First-principles data

Within a calculation of masses (PBEsol's bands fitted to HSE06's, with spin-orbit coupling), trigonal AlHSe in P3m1 is found to have an assured density-of-states mass of the electrons in HSE06 of 1.97 mₑ.
trigonal AlBaSiH in P3m1 was studied in r²SCAN, where its calculated Kane energy of the transition across the least direct gap equals 1.07 eV and its calculated height of the onset of absorption above the band gap equals 0.43 eV.
Within r²SCAN, tetragonal RuCu<sub>2</sub>Be<sub>3</sub> intermetallic in P4/mmm is found to have a volume of 10.0 Å³ per atom.
Within optB86b-vdW, trigonal PdTeSe in P3m1 is found to have a net magnetic moment of 0.00 μB per atom.